Crystal, Symmetry, System, Theory, Remark, Surface energy [J/m²]
Cu1 Na2 Se4 Ta1(013) surface, Fddd, -, r²SCAN, perhaps lowered by a distortion, 0.1
As2 Ti3 Zr1(110) surface, I4mm, -, r²SCAN, -, 1.8
Ba3MgSi2O8, P-3, (11-21) surface, r²SCAN, -, 1.1
Be1 Cd1 Ge2 P4(110) surface, I-4, -, r²SCAN, -, 0.8
Be8 Cd15 O24 Ru1(10-1) surface, P1, -, r²SCAN, -, 0.9
TaMoN, P4/nmm, (001) surface, GGA-PBEsol, -, 1.5
O4 Pa1 Pr1(112) surface, I41/amd, -, r²SCAN, -, 0.8
Cs1 Mo3 S3(12-30) surface, P63/m, -, r²SCAN, -, 0.2
N1 Sc4(001) surface, C2/c, -, r²SCAN+rVV10, -, 1.4
Al1 Ga1 Te3(021) surface, Cc, -, r²SCAN+rVV10, -, 0.5
Hf1 N1 Zr1(111) surface, Pmn21, -, r²SCAN, -, 2.1
Al4 K1 Na3 Te6(131) surface, C2/m, -, r²SCAN+rVV10, -, 0.4
Eu1 In1 Y1(0001) surface, P63/mmc, -, r²SCAN, -, 0.8
Bi1 Pd9 Ti2(001) surface, P4/mmm, -, r²SCAN, -, 1.0
NdPt3Al2, P6/mmm, (30-31) surface, r²SCAN, -, 1.6
CuHg2InS4, Pmn21, (100) surface, r²SCAN+rVV10, -, 0.5
P6 Ta5(11-24) surface, P63/mcm, -, r²SCAN, -, 1.1
cubic Laves phase LaAl2, Fd-3m, (211) surface, r²SCAN, -, 1.2
Al8 Ca8 O19(021) surface, Cm, -, r²SCAN, may be polar, 1.5
MgSeO4, Cmcm, (011) surface, r²SCAN+U+rVV10, -, 0.7
Li1 O6 Ru2(101) surface, P42/mnm, -, r²SCAN, -, 0.6
CaGa2Se4 (calcium selenogallate), Fddd, (113) slab, r²SCAN, -, 0.4
Cd3 Ir1 O6(11-20) surface, R-3, -, r²SCAN, -, 0.9
Bi8 Lu7 O32 Sc1(111) surface, I222, -, r²SCAN, -, 1.0